Calculated properties

crystal; space group; system; theory; remark; largest shift of a host atom [Å]
Pd4Sb4Sr3; Pmmm; Sr_i (q = 0), 33 atoms per supercell; DFT-r2SCAN; doubtful: the result may have an error that comes from the set-up or the analysis; 2.537